r²SCAN predicts that the monoclinic PbGeS₄ (011) surface (P2₁/c, monoclinic) (remark: perhaps lowered by a distortion) has a surface energy σ of 0.07 J/m2.
r2SCAN+rVV10 predicts that the (10-11) surface of CsScS2 (R-3m) has a surface energy σ of 0.50 J/m2.
r²SCAN predicts that the triclinic Bi₈In₃IrTa₃SbO₂₈ (100) surface (P1, triclinic) (remark: perhaps lowered by a distortion) has a surface energy σ of 0.91 J/m2.
r2SCAN+rVV10 predicts that the monoclinic Cs₁₂(HF)(SH)₆(SeH)₄Te (021) surface (Pm, monoclinic) has a surface energy σ of 0.27 J/m2.
r²SCAN gives the hexagonal WB₃ (112̄0) surface (P6̄m2, hexagonal) a surface energy σ of 3.46 J/m2.
r²SCAN predicts that the monoclinic HfTi₄N (111) surface (C2/c, monoclinic) has a surface energy σ of 2.24 J/m2.
GGA-PBEsol gives the tetragonal Mg₂Zr₃N₅ (001) surface (I4/mmm, tetragonal) a surface energy σ of 1.12 J/m2.
r2SCAN+rVV10 predicts that the rhombohedral Cs₂AuH₂ (101̄7) surface (R3̄m, rhombohedral) (remark: perhaps lowered by a distortion) has a surface energy σ of 0.11 J/m2.
r2SCAN+rVV10 gives the monoclinic Bi₃Mn₂SbS₈ (001) surface (Cm, monoclinic) a surface energy σ of 0.27 J/m2.
r²SCAN gives the cubic CaYPd₆B (110) surface (F4̄3m, cubic) a surface energy σ of 1.59 J/m2.
r²SCAN predicts that the (010) surface of ScPt2In2 (Pmmn) has a surface energy σ of 1.09 J/m2.
r²SCAN gives the (102) surface of Ni2ZnSi (P4/mmm) (no spin) a surface energy σ of 1.45 J/m2.